Compound	System	Method	Remark	¹⁷O quadrupole coupling constant (C_Q) [MHz]
amorphous InGaZnO4 (cooled at 270 K/ps)	O atom (bonded to 1 In, 1 Ga and 1 Zn; 3.84 Å from the defect) at an O vacancy holding one H (charge +1; as H on metal; the missing O was bonded to 2 In and 2 Zn; nearest metals In at 1.9 Å, In at 2.4 Å, Zn at 2.8 Å, Zn at 2.8 Å and Zn at 3.0 Å)	HSE06 on r²SCAN geometries	such values missed their lab check; a learned potential made the glass	4.71